Simulation summary

orthorhombic AlGa2SbAs2(100) [Imm2, orthorhombic], film 8.3 angstroms in thickness; PBEsol; γ_surf 0.65 J m-2
RuNiGe2 [P21], (100) surface, 4.7 Å film; PBEsol; γ_surf 1.64 J m-2
bcc Fe(110) [Im-3m, cubic], film 4.0 angstroms in thickness; EAM (force field); γ_surf 1.43 J m-2 [measured: Fe (δ, Im-3m): mean surface energy = 2.22 J/m² (high temperature, near melting point)]
trigonal InScN2(11-20) [P3m1, trigonal], film 5.3 angstroms in thickness; PBE; γ_surf 1.43 J m-2
Au2O3 [Fdd2], (010) surface, 12.8 Å film; PBE (remark: doubtful: it includes the strain energy of another functional's geometry); γ_surf 1.23 J m-2
L10 AuPd(110), film 10.0 angstroms in thickness; PBEsol; γ_surf 1.64 J m-2
tetragonal Ti2ZrHfO8(100) [I-4m2, tetragonal], film 6.8 angstroms in thickness; PBEsol (remark: doubtful: it includes the strain energy of another functional's geometry); γ_surf 0.80 J m-2
hexagonal MoN(10-10) [P6_3/mmc, hexagonal], film 5.0 angstroms in thickness; r2SCAN; γ_surf 2.06 J m-2
monoclinic Ga2AlInP4(010) [Cm, monoclinic], film 5.9 angstroms in thickness; PBE+D3(BJ) (remark: doubtful: it includes the strain energy of another functional's geometry); γ_surf 0.93 J m-2
cubic NiTiSi(110) [F-43m, cubic], film 7.8 angstroms in thickness; PBEsol; γ_surf 2.62 J m-2
cubic NiFe3(110) [Fm-3m, cubic], film 6.0 angstroms in thickness; PET-OMat-S (machine-learned potential); γ_surf 2.17 J m-2
hexagonal PbTaSe2(11-20) [P-6m2, hexagonal], film 7.0 angstroms in thickness; PBEsol (remark: doubtful: it includes the strain energy of another functional's geometry); γ_surf 0.95 J m-2
trigonal Mo2Nb(10-10) [P-3m1, trigonal], film 13.1 angstroms in thickness; PBEsol (remark: doubtful: the cells may differ in a second way, such as a distortion that only some of them made, so their differences needn't come from the stated change); γ_surf 2.56 J m-2
rhombohedral HgZnTe2(11-20) [R3m, rhombohedral], film 6.8 angstroms in thickness; PBE+D3(BJ) (remark: doubtful: it includes the strain energy of another functional's geometry); γ_surf 0.34 J m-2
Ca2NCl [P-3m1], (11-20) surface, 3.6 Å film; PET-MAD-S 1.6+D3(BJ) (machine-learned potential); γ_surf 0.85 J m-2
rhombohedral AlScN2(11-20) [R3m, rhombohedral], film 6.6 angstroms in thickness; rSCAN (remark: doubtful: it includes the strain energy of another functional's geometry); γ_surf 1.58 J m-2